DFT results

Formula, Symmetry, Theory, Remark, Result
tetragonal Hf2ZrAgN, P4/mmm, HISS, -, N(E) within ~0.2 eV of E_F 0.325 states/eV per atom
rhombohedral YAgOSe, R-3m, r²SCAN, without LO-TO splitting, maximum zone-center phonon frequency (no LO-TO splitting) 487 1/cm